At the r²SCAN level, NaLiRhO3 [#12] shows a Rh 4d partial density of states at the Fermi level per eV per Rh atom of 1.92 and an O 2p partial density of states at the Fermi level per eV per O atom of 0.44.

At the r²SCAN level, Sr6PtAu2 [#14] shows a Sr 4d partial density of states at the Fermi level per eV per Sr atom of 0.56, a Pt 5d partial density of states at the Fermi level per eV per Pt atom of 0.058 and an Au 5d partial density of states at the Fermi level per eV per Au atom of 0.027.

At the r²SCAN level, CaPb2PtO6 [Cmmm] shows a Ca 3d partial density of states at the Fermi level per eV per Ca atom of 0.008, a Pb 6s partial density of states at the Fermi level per eV per Pb atom of 0.023, a Pb 6p partial density of states at the Fermi level per eV per Pb atom of 0.001, a Pt 5d partial density of states at the Fermi level per eV per Pt atom of 0.80 and an O 2p partial density of states at the Fermi level per eV per O atom of 0.037.

At the r²SCAN level, BaAuIn2Sn [#44] shows a Ba 5d partial density of states at the Fermi level per eV per Ba atom of 0.41, an Au 5d partial density of states at the Fermi level per eV per Au atom of 0.089, an In 5s partial density of states at the Fermi level per eV per In atom of 0.086, an In 5p partial density of states at the Fermi level per eV per In atom of 0.38, a Sn 5s partial density of states at the Fermi level per eV per Sn atom of 0.077 and a Sn 5p partial density of states at the Fermi level per eV per Sn atom of 0.39.

At the r²SCAN level, ZrCuSn [#62] shows a Zr 4d partial density of states at the Fermi level per eV per Zr atom of 0.86, a Cu 3d partial density of states at the Fermi level per eV per Cu atom of 0.082, a Sn 5s partial density of states at the Fermi level per eV per Sn atom of 0.006 and a Sn 5p partial density of states at the Fermi level per eV per Sn atom of 0.10.

At the r²SCAN level, Ir2In3 [#164] shows an Ir 5d partial density of states at the Fermi level per eV per Ir atom of 0.84, an In 5s partial density of states at the Fermi level per eV per In atom of 0.050 and an In 5p partial density of states at the Fermi level per eV per In atom of 0.33.

According to r²SCAN, Mn3CrSe6 [R3] has a Mn 3d partial density of states at the Fermi level per eV per Mn atom of 0.19, a Cr 3d partial density of states at the Fermi level per eV per Cr atom of 0.21 and a Se 4p partial density of states at the Fermi level per eV per Se atom of 0.33.

At the r2SCAN+rVV10 level, BiAs3 [#25] shows a Bi 6s partial density of states at the Fermi level per eV per Bi atom of 0.016, a Bi 6p partial density of states at the Fermi level per eV per Bi atom of 0.034, an As 4s partial density of states at the Fermi level per eV per As atom of 0.012 and an As 4p partial density of states at the Fermi level per eV per As atom of 0.084.

According to r2SCAN+U, RaLa2Mn2O7 [I4/mmm] has a Ra 6d partial density of states at the Fermi level per eV per Ra atom of 0.002, a La 5d partial density of states at the Fermi level per eV per La atom of 0.006, a La 4f partial density of states at the Fermi level per eV per La atom of 0.003, a Mn 3d partial density of states at the Fermi level per eV per Mn atom of 0.23 and an O 2p partial density of states at the Fermi level per eV per O atom of 0.062.

At the r²SCAN level, NbMnSi [#62] shows a Nb 4d partial density of states at the Fermi level per eV per Nb atom of 0.36, a Mn 3d partial density of states at the Fermi level per eV per Mn atom of 0.42 and a Si 3p partial density of states at the Fermi level per eV per Si atom of 0.052.

According to r²SCAN, 6R-CaSi2 [#166] has a Ca 3d partial density of states at the Fermi level per eV per Ca atom of 0.19 and a Si 3p partial density of states at the Fermi level per eV per Si atom of 0.081.

At the r²SCAN level, La3C3Cl2 [#14] shows a La 5d partial density of states at the Fermi level per eV per La atom of 0.46, a La 4f partial density of states at the Fermi level per eV per La atom of 0.12, a C 2p partial density of states at the Fermi level per eV per C atom of 0.23 and a Cl 3p partial density of states at the Fermi level per eV per Cl atom of 0.017.

At the r²SCAN level, Ca2Rh2Tl3 [#12] shows a Ca 3d partial density of states at the Fermi level per eV per Ca atom of 0.18, a Rh 4d partial density of states at the Fermi level per eV per Rh atom of 0.35, a Tl 6s partial density of states at the Fermi level per eV per Tl atom of 0.049 and a Tl 6p partial density of states at the Fermi level per eV per Tl atom of 0.35.

According to r²SCAN, Pd5Au2 [#15] has a Pd 4d partial density of states at the Fermi level per eV per Pd atom of 1.32 and an Au 5d partial density of states at the Fermi level per eV per Au atom of 0.29.

At the r²SCAN level, CoPt15Zn4 [P4/mmm] shows a Co 3d partial density of states at the Fermi level per eV per Co atom of 0.72, a Pt 5d partial density of states at the Fermi level per eV per Pt atom of 0.86 and a Zn 3d partial density of states at the Fermi level per eV per Zn atom of 0.017.

At the r²SCAN level, LiEuLuSe3 [#12] shows a Eu 5d partial density of states at the Fermi level per eV per Eu atom of 0.009, a Eu 4f partial density of states at the Fermi level per eV per Eu atom of 0.95, a Lu 5d partial density of states at the Fermi level per eV per Lu atom of 0.008, a Lu 4f partial density of states at the Fermi level per eV per Lu atom of 0.00 and a Se 4p partial density of states at the Fermi level per eV per Se atom of 0.005.

According to r2SCAN+rVV10, BaLa5Te6 [#12] has a Ba 5d partial density of states at the Fermi level per eV per Ba atom of 0.49, a La 5d partial density of states at the Fermi level per eV per La atom of 0.96, a La 4f partial density of states at the Fermi level per eV per La atom of 0.22, a Te 5s partial density of states at the Fermi level per eV per Te atom of 0.004 and a Te 5p partial density of states at the Fermi level per eV per Te atom of 0.065.

At the r²SCAN level, Mg6ZnSb [#38] shows a Zn 3d partial density of states at the Fermi level per eV per Zn atom of 0.004, a Sb 5s partial density of states at the Fermi level per eV per Sb atom of 0.013 and a Sb 5p partial density of states at the Fermi level per eV per Sb atom of 0.24.

According to r2SCAN+U, CsV2WO8 [#164] has a V 3d partial density of states at the Fermi level per eV per V atom of 0.24, a W 5d partial density of states at the Fermi level per eV per W atom of 0.48 and an O 2p partial density of states at the Fermi level per eV per O atom of 0.036.

According to r²SCAN, VCoNi2 [Amm2] has a V 3d partial density of states at the Fermi level per eV per V atom of 1.00, a Co 3d partial density of states at the Fermi level per eV per Co atom of 0.54 and a Ni 3d partial density of states at the Fermi level per eV per Ni atom of 0.45.

At the r²SCAN level, LaCu6 [#62] shows a La 5d partial density of states at the Fermi level per eV per La atom of 0.85, a La 4f partial density of states at the Fermi level per eV per La atom of 0.11 and a Cu 3d partial density of states at the Fermi level per eV per Cu atom of 0.10.

According to r²SCAN, Sc5Mg4Al [#123] has a Sc 3d partial density of states at the Fermi level per eV per Sc atom of 1.19 and an Al 3p partial density of states at the Fermi level per eV per Al atom of 0.22.

At the r²SCAN level, ScZrNi10 [Pmmm] shows a Sc 3d partial density of states at the Fermi level per eV per Sc atom of 0.30, a Zr 4d partial density of states at the Fermi level per eV per Zr atom of 0.50 and a Ni 3d partial density of states at the Fermi level per eV per Ni atom of 0.66.

According to r²SCAN, Ti3PN2 [#194] has a Ti 3d partial density of states at the Fermi level per eV per Ti atom of 1.02, a P 3p partial density of states at the Fermi level per eV per P atom of 0.18 and a N 2p partial density of states at the Fermi level per eV per N atom of 0.21.

According to r²SCAN, NbWNi6 [Pmm2] has a Nb 4d partial density of states at the Fermi level per eV per Nb atom of 0.48, a W 5d partial density of states at the Fermi level per eV per W atom of 0.85 and a Ni 3d partial density of states at the Fermi level per eV per Ni atom of 0.44.

According to r²SCAN, Y2Ru5AlSi2 [#127] has an Y 4d partial density of states at the Fermi level per eV per Y atom of 0.26, a Ru 4d partial density of states at the Fermi level per eV per Ru atom of 0.83, an Al 3p partial density of states at the Fermi level per eV per Al atom of 0.21 and a Si 3p partial density of states at the Fermi level per eV per Si atom of 0.13.

According to r²SCAN, YCo2Al3 [#191] has an Y 4d partial density of states at the Fermi level per eV per Y atom of 0.44, a Co 3d partial density of states at the Fermi level per eV per Co atom of 0.78 and an Al 3p partial density of states at the Fermi level per eV per Al atom of 0.24.

At the r²SCAN level, Ca2Ag3Au2 [#12] shows a Ca 3d partial density of states at the Fermi level per eV per Ca atom of 0.32, an Ag 4d partial density of states at the Fermi level per eV per Ag atom of 0.029 and an Au 5d partial density of states at the Fermi level per eV per Au atom of 0.047.

At the r²SCAN level, Ti6TaRh5 [#71] shows a Ti 3d partial density of states at the Fermi level per eV per Ti atom of 0.72, a Ta 5d partial density of states at the Fermi level per eV per Ta atom of 0.33 and a Rh 4d partial density of states at the Fermi level per eV per Rh atom of 0.50.

According to r2SCAN+rVV10, Sn3IrS8 [#12] has a Sn 5s partial density of states at the Fermi level per eV per Sn atom of 0.017, a Sn 5p partial density of states at the Fermi level per eV per Sn atom of 0.029, an Ir 5d partial density of states at the Fermi level per eV per Ir atom of 0.83 and a S 3p partial density of states at the Fermi level per eV per S atom of 0.46.

According to r2SCAN+rVV10, Ca3Bi4 [#63] has a Ca 3d partial density of states at the Fermi level per eV per Ca atom of 0.21, a Bi 6s partial density of states at the Fermi level per eV per Bi atom of 0.021 and a Bi 6p partial density of states at the Fermi level per eV per Bi atom of 0.45.

At the r²SCAN level, V12MoRu3 [P4/mmm] shows a V 3d partial density of states at the Fermi level per eV per V atom of 0.63, a Mo 4d partial density of states at the Fermi level per eV per Mo atom of 0.35 and a Ru 4d partial density of states at the Fermi level per eV per Ru atom of 0.22.